According to r2SCAN+rVV10, PdGeSeS2(100) (space group No. 12) (S termination above S and Pd, from the bulk band edges) has an ionization potential of 6.03 eV. According to r2SCAN with HSE06 band edges, Pm on Mg's site in geikielite (MgTiO3) (space group R-3) (in the growth that favours it most) (remark: further charges may be stable) has an energy of defect formation with the Fermi level at the gap centre of -0.21 eV.